monoclinic wolframite-type CuWO$_{4}$(001) (space group P2/c), 10.0 Å thick; AM05 (remark: not the ground state; doubtful); WF: 7.1 eV
MgY$_{2}$Au(110) (space group P4/mmm), 5.2 Å thick; r²SCAN; WF: 3.5 eV
SrFeRhAs$_{2}$(100) (space group I$\bar{4}$m2), 7.9 Å thick; PBEsol (remark: doubtful); WF: 4.0 eV
β-PtO$_{2}$(110), 6.4 Å thick; BLYP; WF: 6.4 eV
Y$_{2}$PdAg(110) (space group P4/mmm), 19.8 Å thick; HSE06; WF: 3.2 eV
Hf$_{2}$Ti$_{3}$Ge$_{4}$(010) (space group P2$_{1}$/c), 6.8 Å thick; HISS; WF: 3.3 eV
Sc$_{4}$Pt$_{2}$CuZn(11$\bar{2}$0) (space group R$\bar{3}$m), 11.5 Å thick; r²SCAN+SOC; WF: 3.7 eV
BaMgCuAs2 (space group I-4m2), (100) surface, 8.4 Å film; HSE06; WF: 3.3 eV